Simulation summary

PbSn5C6 (space group P3m1) was studied in PET-MAD-S 1.6 (machine-learned potential), where its B$_0$ equals 120 GPa.
tetragonal Lu1 Na1 O2 (space group #141) (+1.5% isotropic strain within the (001) plane) was studied in PBE, where its lowest zone-centre optic mode frequency (negative when imaginary) equals 99.55 1/cm, its average high-frequency dielectric constant equals 3.655, its directionally averaged long-wavelength refractive index equals 1.912 and its linear birefringence (e-ray index minus o-ray index) equals 0.013.